Calculated properties

| formula | space group | case | theory | remark | result |
|---|---|---|---|---|---|
| hafnon (HfSiO4) | - | point defect Fe_Si, best-case growth conditions for incorporation, μ_Fe = -2.59 eV and μ_Si = -7.1 eV with the elemental standard states as zero | r2SCAN with HSE06 band edges | not checked against measurements | formation energy E_f of the defect with charge +2 for a Fermi level at the top of the valence band -0.41 eV; formation energy E_f of the defect with charge +1 for a Fermi level at the top of the valence band 0.21 eV; formation energy E_f of the defect with charge 0 for a Fermi level at the top of the valence band 1.83 eV; formation energy E_f of the defect with charge -1 for a Fermi level at the top of the valence band 4.24 eV; formation energy E_f of the defect with charge -2 for a Fermi level at the top of the valence band 9.58 eV; defect formation energy at mid-gap 0.62 eV |
| interstitial F in non-crystalline InGaZnO4 | - | site where it relaxes to a fluoride ion in the -1 charge state, F coordinated to two Zn (2.01, 2.10 Å) and one In (2.27 Å), Fermi level at the CBM, referenced to ½F2 | DFT-HSE06 | a learned potential made the glass; not checked against measurements; one site in one model; includes a lasting rearrangement of the glass | energy of formation for charge state -1 -3.10 eV |
| Co/Au(111) (single adatom, 1.5% biaxial compression) | - | - | transition-state theory on PBEsol with r2SCAN+rVV10's prefactor | not checked against measurements | single-path hopping rate in the most favourable direction at 25 °C 2.9e+10 s⁻¹; single-path hopping rate in the most favourable direction at 100 °C 7.3e+10 s⁻¹ |
| free-standing Hf0.5Zr0.5O2 slab (parent phase: polar orthorhombic Pca21, orientation: (111), cation layers: 6) | - | polar axis c, Hf and Zr in alternate planes, with 1 × (OH⁻ added on the positive face and H⁺ added on the negative face), doped with 2 N for O and 1 O vacancy per 45 Å² cell, dopants in the outermost cation layer at the polarization's negative face | r2SCAN+rVV10 | not checked against measurements; includes a lasting rearrangement of the host | mean change on doping in the bond vectors of cation layer 1, counted from the polarization's positive face 0.00 Å; mean change on doping in the bond vectors of cation layer 2, counted from the polarization's positive face 0.00 Å; mean change on doping in the bond vectors of cation layer 3, counted from the polarization's positive face 0.00 Å; mean change on doping in the bond vectors of cation layer 4, counted from the polarization's positive face 0.02 Å; mean change on doping in the bond vectors of cation layer 5, counted from the polarization's positive face 0.11 Å; mean change on doping in the bond vectors of cation layer 6, counted from the polarization's positive face 0.58 Å |
| monoclinic HfO2 | - | (C_O + Y_Hf) complex, charge 0, spin 1/2, on the O site with 3 Hf at a mean 2.08 Å, about C1 symmetry, nucleus: Hf with 6 O at 2.07 to 2.27 Å and 1 C at 2.23 Å, 2.23 Å from the atom with the most spin | r2SCAN on HSE06 geometries | - | Voronoi atomic spin population ρ 0.010 electrons |
| bare Ni(111) | - | ordered monolayer of the alkyne C20H38 (R-C≡CH → RCC* + ½ H2, R = octadecyl), 5.5 molecules per nm², 2 per cell | r2SCAN+rVV10 on rev-vdW-DF2 geometries | not checked against measurements | energy change per molecule on reaction of the gas with the uncoated surface (negative if energy is released) -3.46 eV; substrate workfunction (WF) before SAM deposition 5.01 eV |
| a-InZnO (In:Zn = 5:1) | - | mean spectrum of 8 random O atoms, quenched, defect-free, sample ID 5, 1 eV broadening applied, energy calibrant: measured ZnO peak | r2SCAN with half a core hole | not checked against measurements; a learned potential made the glass | σ_peak (O K-edge absorption, 1st of 2 peaks) 1.05 Mb; σ_peak (O K-edge, 2nd of 2 peaks) 0.77 Mb |
| a-InGaO (In:Ga = 1:1) | - | O atom (bonded to 3 Ga; 3.95 Å from the defect) at interstitial H (charge +1; as a hydroxyl; nearest metals Ga at 2.4 Å, Ga at 2.4 Å, In at 2.8 Å, In at 2.9 Å and Ga at 3.0 Å) | DFT-r2SCAN | such values missed their lab check; a learned potential made the glass; includes a lasting rearrangement of the glass | nuclear quadrupole coupling constant C_Q of ¹⁷O 5.04 MHz; asymmetry parameter of the nuclear quadrupole interaction 0.33 |
| hexagonal Ta2AlC | P6_3/mmc | point defect Pt_C | optB86b-vdW on r2SCAN geometries | not checked against measurements | solution energy of Pt relative to bulk Pt and diamond 6.72 eV |
| initially bare anatase TiO2(001), after replacing 5.5 O per nm² by 2 Br each | - | 1.28 nm² cell | r2SCAN+rVV10 | a rebuilt layer, which a real surface needn't reach; from a provisional projection; the starting surface has a lower form | mean ICOHP for Br-Ti pairs where the added Br binds to 1 Ti -4.47 eV; ICOBI_avg (Br–Ti) for added Br with 1 Br–Ti bonds 1.08 |
| H2O2-mediated Sc-N cleavage of cluster ScF2(H2O)-NHSc(OH)2(H2O) (modelling ScN) in aqueous solution, O-O bond kept | - | pathway with the entering group first bound to the metal, at 1 M etchant with 3 more explicit waters | ωB97M-V/SMD//B3LYP-D4 | this method missed its lab check; includes the metal's uptake of water; the metal may hold too few waters; forms with a further bridge, which can be much lower, were left out | relative Gibbs energy of the pre-reactive complex (25 °C, separated reactants as zero) -78.4 kJ mol⁻¹; ΔG‡(TS1) vs. separated reactants (Sc–O formation + H transfer, 25 °C) -52.2 kJ mol⁻¹; Gibbs energy with respect to the infinitely separated reactants of the intermediate with the bond intact and a new group other than water coordinated to the metal at 25 °C -95.1 kJ mol⁻¹; Gibbs energy of the Sc–N cleavage/H-transfer transition state TS2 at 25 °C relative to the reactants at infinite separation -45.8 kJ mol⁻¹; Gibbs free energy change from the separated reactants to the product complex at 25 °C -155.6 kJ mol⁻¹ |
| O interstitial near the amorphous ZrO2/amorphous SiO2 interface | - | in a-ZrO2, 0.4 Å from interface 1, nearest neighbours 1 O + 1 Zr (q = +2) and 1 Si + 1 Zr (q = -2) | DFT-HSE06 | one site in one model; includes a wider rearrangement of the stack; not converged with the cell's size; this method missed its lab check; includes rebonding | unrelaxed trap level (+1 → 0, initial-state geometry) above the valence band top of amorphous ZrO2 3.44 eV; relaxation energy after the vertical transition from charge +1 to 0 2.12 eV; ΔQ (+1/0) 10.7 amu^½ Å |
| a-InZnO (In:Zn = 2:1) | - | O atom (bonded to 2 In and 2 Zn; 3.20 Å from the defect) at an O vacancy holding two H (charge 0; as two H on metals; the missing O was bonded to 4 In; nearest metals In at 2.1 Å, In at 2.3 Å, In at 2.4 Å, In at 2.8 Å and Zn at 3.7 Å) | HSE06 on r2SCAN geometries | such values missed their lab check; a learned potential made the glass | nuclear quadrupole coupling constant C_Q of ¹⁷O -1.97 MHz |
| ZrC | Fm-3m | Ir migration by the vacancy mechanism, on Zr's site, paired with a vacancy of Zr | DFT-r2SCAN | not checked against measurements; a lower path may be missing; activation energies built on it missed their lab check | Em (3D) 5.27 eV; highest saddle-point energy for solute jumps, relative to the most stable solute–vacancy pair 5.05 eV |
| the aqueous half-reaction [WOF(OH)3]⁻ + H2O + e⁻ ⇌ [WF(OH)5]²⁻ | - | - | r2SCAN-D4/SMD//B3LYP-D4 with no outer waters and a literature proton hydration energy | the same calculation in ωB97M-V/SMD missed its lab check; the method's mean absolute error on like measurements is 0.26 V | standard potential E° vs. SHE -2.19 V |
| amorphous indium gallium zinc oxide with an atomic ratio of In:Ga:Zn = 2:3:1 | - | O atom (neighbours Ga at 1.87 Å (which has 4 O), Ga at 1.93 Å (4 O), Ga at 1.94 Å (5 O); 2.69 Å from the defect) at an O vacancy (charge +2; the missing O was bonded to 1 In, 2 Ga and 1 Zn; nearest metals Zn at 2.2 Å, Ga at 2.3 Å, Ga at 2.3 Å, In at 2.5 Å and Ga at 3.3 Å) | LAK ΔSCF on r2SCAN geometries | not checked against measurements; a learned potential made the glass; includes a lasting rearrangement of the glass; without the cell's charged background, about 0.2 eV higher per unit of positive charge | O 1s core-level shift (CLS) from the mean O binding energy in the pristine film 0.90 eV |
| InMe3 adsorbed on β-Si3N4(0001) with 6.0 Cl and 6.0 NH per nm² | - | molecular adsorption, coverage 0.67 nm⁻² | r2SCAN+rVV10 | at best metastable, as a reacted form is lower in r2SCAN+rVV10 | adsorbate net charge from Bader analysis 0.00 e; adsorption-induced change in vacuum level, ΔE_vac 0.05 eV |
| W_Co substitutional defect at the Σ5 (310)[001] symmetric tilt GB in CoSi2 (fluorite) | - | areal solute density 1/0.89 nm⁻² | DFT-PBEsol | not checked against measurements; a lower, rearranged form isn't counted; the solute relaxes over 1 Å off that site | segregation energy from its most stable form, off the lattice sites beside an empty Co site, in bulk CoSi2 (negative if bound) (most stable site) -2.13 eV |
| Si3H8(ads) → SiH3SiH2SiH2(ads) + H(ads) on Mo3Si(110) (Si termination, Si precoverage 8.9 nm⁻²) | - | 1.35 nm² surface supercell | optB88-vdW//rev-vdW-DF2 | not checked against measurements | reaction energy for separately adsorbed reactants and products -0.70 eV |
| aqueous reaction with reactants HBr and AlCl2(NH2)(H2O) and products NH3 and AlBrCl2(H2O) | - | 1 M undissociated species in pure water, implicit solvent only | LC-ωPBE-D3(BJ)/SMD//B3LYP-D4 | checked against only a few measurements | reaction free energy at 25 °C 10.4 kJ mol⁻¹ |
| bixbyite In2O3 exposing an adsorbate-free (111) plane | - | Cl atom (bonded to 2 In of the surface) of reacted Cl2 (split into Cl (on O) and Cl (on In)), at a coverage of 0.56/nm² | r2SCAN+rVV10 | other products may be lower | min. Cl-In bond length (to surface) 2.63 Å; maximum bond length r_max(Cl–In_surf) 2.76 Å; height relative to the topmost heavy atom of the surface before adsorption 0.8 Å |
| amorphous Ga-Zn oxide (Ga:Zn = 1:1) | - | O atom (bonded to 1 Ga and 2 Zn at 1.82 to 1.97 Å), defect-free, quenched sample 8 | r2SCAN with semicore states | such values missed their lab check; a learned potential made the glass | nuclear quadrupole coupling constant C_Q of ¹⁷O 5.24 MHz |
| CuAu-I ordered In0.5Ga0.5As | - | (C_As + Sn_In) complex, In and Ga in alternate (001) planes (the real alloy is mostly random), charge 0, Cs symmetry, local vibrational mode: the highest of 3 | HSE06 at r2SCAN's lattice | - | harmonic frequency calculated in the 64-atom host supercell with one k-point 547 1/cm |
| wurtzite-structure AlN containing 8.33 at.% magnesium and 8.33 at.% silicon relative to total cations | - | (0001) film, -3% biaxial strain, Al40Mg4Si4N48 SQS cell, homogeneous polarization switching via the h-BN-like structure | r2SCAN+rVV10 | - | V‡ per cation site 18.45 Å3; c/a ratio at the transition state 1.553; computed Eg (at the transition state) 3.99 eV |